DFT results

Formula  Symmetry  Functional  Excess of the least direct gap over the band gap by HSE06 with spin-orbit coupling [eV]  Narrowing of HSE06's band gap by spin-orbit coupling [eV]
Li4PbSb2  R-3m  HSE06 with spin-orbit coupling  0.00  0.33
chalcopyrite MgSnP2  -  HSE06 with spin-orbit coupling  0.00  0.01